First-principles data

1. Ba3STe2 (space group I4/mmm): DFT-LDA (remark: doubtful) electron effective mass 0.32 m_e
2. barium indium telluride (BaIn2Te4) (space group P4/nbm): WC calculated band gap 0.6 eV